We ran PBEsol ΔSCF on r2SCAN+rVV10 geometries on an F atom (bonded to C; F-C 1.37 Å; one of 3 alike) of intact adsorbed hexafluoroacetylacetone (enol) on fluorinated monoclinic HfO2(001) surface with 7.6 bridging F atoms per nm² (θ = 0.95 nm⁻²) (remark: not checked against measurements; one of several forms of this termination; the surface is metastable, as it has a lower form; at best metastable, as a reacted form is lower) and found that its core-level F 1s binding-energy shift (relative to F bonded to C in gaseous Hhfac, F-C 1.35 Å) is -1.48 eV.